First-principles data

amorphous Si₃N₄ with areal densities of 4.3 × 10¹⁴ NH₂/cm² and 4.3 × 10¹⁴ NH/cm², surface Si atom (bonded to 3 N, and to N of the adsorbate; 1.3 Å below the adsorbate-free surface's top heavy atom) beside intact adsorbed ZrCp(NMe2)3, coverage 0.86 per nm² by HSE06 ΔSCF on r²SCAN+rVV10 geometries (remark: its lab check passed, but had no case like this; one small patch, and a learned potential made the glass; the surface is metastable, as it has a lower form; partly dissociated, with a bond stretched by over 18%; a bond of the surface opens) → Si 2p3/2 core ionization energy (relative to the vacuum level of the surface with no adsorbate, calibrated using one experimental peak) 106.10 eV, Si 2p3/2 binding energy shift relative to the substrate peak 0.83 eV
amorphous SiO₂ surface with OH at an areal density of 4.1 nm⁻², surface Si atom (bonded to 3 O, and to C of the adsorbate; 3.5 Å below the adsorbate-free surface's top heavy atom) beside reacted AlEt3 (split into C4H10Al (on O) and C2H5 (on Si)), coverage 0.69 per nm² by PBEsol ΔSCF on r²SCAN+rVV10 geometries (remark: its lab check passed, but had no case like this; one small patch, and a learned potential made the glass; the surface is metastable, as it has a lower form; other products may be lower) → Si 2p3/2 core ionization energy (relative to the vacuum level of the surface with no adsorbate, calibrated using one experimental peak) 107.79 eV, Si 2p3/2 binding energy shift relative to the substrate peak -0.80 eV
adsorbate-free CoSi₂(111) cut to expose an intact Si-Co-Si sandwich layer, surface Si atom (bonded to 4 Co and 2 Si, and to Ta of the adsorbate; 1.5 Å below the adsorbate-free surface's top heavy atom) beside reacted TaCl5 (split into Cl3Ta (on Co and Si), Cl (on Si) and Cl (on Co and Si)), coverage 0.91 per nm² by PBEsol ΔSCF on r²SCAN+rVV10 geometries (remark: its lab check passed, but had no case like this; other products may be lower) → Si 2p3/2 binding energy (referenced to the Fermi level, calibrated to one measured line) 99.47 eV, Si 2p3/2 binding energy shift relative to the substrate peak -0.11 eV
clean Si(100)-p(2×2) with buckled dimers, surface Si atom (bonded to 3 Si, and to N of the adsorbate; 0.4 Å below the adsorbate-free surface's top heavy atom; one of 3 alike) beside reacted Sn(NMe2)4 (split into C6H18N3Sn (on Si) and C2H6N (on Si)), coverage 0.85 per nm² by PBEsol ΔSCF on r²SCAN+rVV10 geometries (remark: its lab check passed, but had no case like this; other products may be lower) → Si 2p3/2 core ionization energy (relative to the vacuum level of the surface with no adsorbate, calibrated using one experimental peak) 104.90 eV, Si 2p3/2 binding energy shift relative to the substrate peak 0.56 eV
bare, unpassivated NiSi(010) (space group No. 62, Pnma setting, b shortest), surface Si atom (bonded to 4 Ni and Si, and to Si of the adsorbate; 0.2 Å above the adsorbate-free surface's top heavy atom) beside intact adsorbed SiH2I2, coverage 0.89 per nm² by PBEsol ΔSCF on r²SCAN+rVV10 geometries (remark: its lab check passed, but had no case like this; the thin slab distorts; the surface is metastable, as it has a lower form; partly dissociated, with a bond stretched by over 18%; at best metastable, as a reacted form is lower) → Si 2p3/2 binding energy (referenced to the Fermi level, calibrated to one measured line) 99.47 eV, Si 2p3/2 binding energy shift relative to the substrate peak -0.29 eV
bare W(110) surface, Si atom (in ClSi; bonded to Cl, and to 3 W of the surface) of the adsorbed product of the step SiH2Cl2 → SiH2Cl* + Cl*, coverage 0.88 per nm² by PBEsol ΔSCF on r²SCAN+rVV10 geometries (remark: its lab check passed, but had no case like this; the product may have lower forms) → Si 2p3/2 binding energy (referenced to the Fermi level, calibrated to one measured line) 100.48 eV